According to r2SCAN+rVV10, triclinic RbInP₂Se₆ (P1̄) has a mean Bader basin volume V_Bader of Rb of 28.9 Å³, a mean Bader basin volume V_Bader of In of 17.2 Å³, a mean Bader basin volume V_Bader of P of 15.0 Å³ and a mean Bader basin volume V_Bader of Se of 33.2 Å³. According to DFT (r2SCAN), monoclinic Gd₂B₅ (P2₁/c) has a mean Bader basin volume V_Bader of Gd of 18.6 Å³ and a mean Bader basin volume V_Bader of B of 10.5 Å³. According to DFT (r2SCAN), Sc6Mg2C (Fm-3m) has a mean Bader basin volume V_Bader of Sc of 17.3 Å³, a mean Bader basin volume V_Bader of Mg of 33.4 Å³ and a mean Bader basin volume V_Bader of C of 20.3 Å³. According to DFT (r2SCAN), tetragonal Zr₅Zn₄In (P4/mmm) has a mean Bader basin volume V_Bader of Zr of 17.3 Å³, a mean Bader basin volume V_Bader of Zn of 19.7 Å³ and a mean Bader basin volume V_Bader of In of 25.7 Å³.